DFT results

With r2SCAN, we obtain for LaNb2Ru2 (I4/mmm) a mean imaginary part of the interband dielectric function from 800 to 2500 nm of 29.
Calculations on ZrCoRuIn (F-43m) with r2SCAN yield a d ln μ/d ln V of the magnetic moment μ of 4.02 and a bulk modulus of elasticity of 153 GPa.
Calculations on Sc8RuIr2 (C2/m, No. 12) with r2SCAN (remark: metallic, and in good metals electrons carry most of the heat) yield a B/G of 4.22, a speed of longitudinal sound waves of 4.43 km/s, a transverse elastic wave velocity v_t of 1.88 km/s, an average speed of sound of 2.13 km/s, a Debye temperature θ_D of 232 K and a glass limit of κ_lat of 0.61 W m⁻¹ K⁻¹.
With r2SCAN+rVV10, we obtain for Y6Sb3As2Se (C2/m) a stiffness matrix element C46 of -10.5 GPa.
Calculations on ScMgRuPd (P4mm, No. 99) with r2SCAN yield a free-carrier plasma frequency of 4.57 eV, an RMS Fermi velocity of 5.31 ×10⁵ m/s, a ρλ of 14.1 ×10⁻¹⁶ Ω m², an ω_p,min of 4.06 eV, a max. plasma freq. of 5.44 eV and a product of bulk resistivity and mean free path (ρ_0λ) along the optimal axis of 10.8 ×10⁻¹⁶ Ω m².
Calculations on C4H4Br2O2 (Pbca, No. 61) with HSE06 yield a computed band gap of 3.27 eV.
Calculations on CuZn2F6 (P42/mnm, No. 136) with r2SCAN (remark: elastically unstable) yield a stiffness matrix element C11 of 133 GPa, a stiffness matrix element C12 of 105 GPa, a stiffness matrix element C13 of 100 GPa, a stiffness matrix element C33 of 189 GPa, a stiffness matrix element C44 of -22.7 GPa and a stiffness matrix element C66 of 88.9 GPa.
With r2SCAN+rVV10 shifted to the HSE06 gap, we obtain for ThS3 (Cmcm, No. 63) a refractive index along the a axis at 589 nm of 2.63, a refractive index along the b axis at 589 nm of 2.38 and a refractive index at 589 nm for light polarized along c of 2.52.
Calculations on Cs2GaNpBr6 (C2/m, No. 12) with r2SCAN+rVV10 shifted to the HSE06 gap yield a refractive index along the b axis at 589 nm of 1.85, an index of refraction at 589 nm along a principal axis tilted 25° from a of 1.85 and a RI at 589 nm (11° from the c axis) of 1.89.
Calculations on Pr2Ni2Sn (Immm) with r2SCAN yield an interband ε_2 at 0.5 eV of 51, an interband ε_2 at 0.75 eV of 40, an interband ε_2 at 1 eV of 33, an interband ε_2 at 1.25 eV of 28, an interband ε_2 at 1.5 eV of 26 and an interband ε_2 at 2 eV of 22.
With r2SCAN+rVV10 shifted to the HSE06 gap, we obtain for C16H24Cl4CuN2 (C2, No. 5) a direct absorption edge (α = 1 μm⁻¹) of 3.36 eV, a computed energy difference ΔE (absorption onset minus band gap) of 0.40 eV, a direct absorption edge (α = 10 μm⁻¹) of 3.98 eV, a direct absorption coefficient at 589 nm of 0.00 per μm and an ideal solar cell efficiency for a 0.5 μm thick absorber with direct absorption only of 1.3 %.
Calculations on K3Sb(NO3)3F3 (Cmc21) with r2SCAN yield a distance between the nearest nitrogen and oxygen atoms of 1.24 angstrom, a distance between the nearest antimony and fluorine atoms of 1.94 angstrom and a distance between the nearest potassium and fluorine atoms of 2.70 angstrom.
With r2SCAN+rVV10 shifted to the HSE06 gap, we obtain for MFM-300(V(III)) (C16H8O10V2) a n_∞ of 1.49, an ion-clamped dielectric constant of 2.21, a n(589 nm) of 1.52, a long-wavelength Δn of 0.125, a Δn(589 nm) of 0.137 and a constringence of 22.
With r2SCAN, we obtain for Sr2Pd3GaAl4 (P-4m2, No. 115) an interband ε_2 at 3 eV of 4.8 and an interband ε_2 at 5 eV of 5.0.
Calculations on Ca3Ni2As3 (Cmcm, No. 63) with r2SCAN yield a free-carrier plasma frequency of 3.34 eV, an RMS Fermi velocity of 4.26 ×10⁵ m/s, a ρλ of 19.7 ×10⁻¹⁶ Ω m², an ω_p,min of 2.20 eV, a max. plasma freq. of 4.45 eV and a product of bulk resistivity and mean free path (ρ_0λ) along the optimal axis of 11.5 ×10⁻¹⁶ Ω m².
Calculations on LaPd3Ge2 (P63/mmc, No. 194) with r2SCAN yield an absorption cross section per unit volume of a small sphere in water from 400 to 700 nm of 23 μm²/μm³ and an absorption cross section per unit volume of a small sphere in water from 700 to 1350 nm of 5.9 μm²/μm³.